MgVO3 in Cmcm, S_{O} (2-fold site), 1/24 substitution by mBEEF -> calculated widest gap near the Fermi level 1.249 eV, calculated gap between filled and empty levels 1.249 eV
Co2HfSi2 in I4/mmm, La_{Hf}, 1/5 substitution by BLYP (remark: doubtful: it includes the strain energy of another functional's geometry) -> substitution energy 0.52 eV
D03 Fe3Ga in Fm-3m, Os substituting for Fe (next to 8 Fe), 1 in 24 by r²SCAN -> density of states within about 0.4 eV of the Fermi level 0.756 states/eV per atom, spin polarisation near the Fermi level -55.10 %, net spin moment of the cell 60.39 μB, largest spin moment on one atom 2.773 μB
PtPd2Ni5Si4 in Pm, As_{Si} (next to 5 Ni, 2 Pd and 2 Pt), 1/8 substitution by MACE-MPA-0 (machine-learned potential) (remark: doubtful: it relaxed to a cell whose proportions differ from the given one's by over 8%) -> substitution energy 0.94 eV
NpB2C in R-3m, V_{C}^{0}, 24 atoms per supercell by GGA-PBEsol -> mean outward shift of the defect site's first shell of neighbours -0.180 Å, largest shift of a host atom 0.180 Å
GdIr2 in Fd-3m by PBEsol+U -> density of states within about 0.4 eV of the Fermi level 0.752 states/eV per atom, spin polarisation near the Fermi level 7.36 %, largest spin moment on one atom 6.926 μB
BeAg2SnS4(100) slab in I-4, t_film = 14.1 Å by r2SCAN+D3(BJ) -> electron affinity 3.79 eV
Nb3Au2 in I4/mmm, Si substituting for Nb (next to 5 Au and 9 Nb), 16.7% Si by r²SCAN -> lattice constant a 3.358 Å, lattice constant c 15.48 Å, mean distance from the doped site to its 14 nearest neighbours 3.030 Å, change in volume per atom -1.363 %
RuRh2Pd(11-20) slab in R-3m, t_film = 6.7 Å by HSE12 (remark: doubtful: it includes the strain energy of another functional's geometry) -> surface energy 2.37 J/m2
YSc2GaO in Cmcm by GGA-PBEsol -> bulk modulus 96 GPa
ZrPd2In(110) slab in Fm-3m, t_film = 9.2 Å by r²SCAN -> surface energy 1.44 J/m2
Ta3NbV(100) slab in C2/m, t_film = 19.8 Å by PET-OMat-S (machine-learned potential) -> surface energy 2.31 J/m2
TiNbV(110) slab in P4/nmm, t_film = 6.7 Å by GGA-PBEsol -> density of states within about 0.2 eV of the Fermi level 1.660 states/eV per atom
TlI3(010) slab in Pnma, t_film = 12.4 Å by GGA-PBEsol -> ionization energy 5.94 eV
Ti8N3O2(110) slab in C2/m, t_film = 10.1 Å by GGA-PBEsol -> mean distance to the nearest neighbour 2.022 Å, distance between the film's outermost nuclei 8.482 Å, shortest distance between two atoms 1.952 Å
Sc2PdSi2, (100)-oriented film, ca. 13 Å thick, in the ordered crystal's own setting, outermost Sc sites occupied by Lu by HSE -> density of states within about 0.2 eV of the Fermi level 0.451 states/eV per atom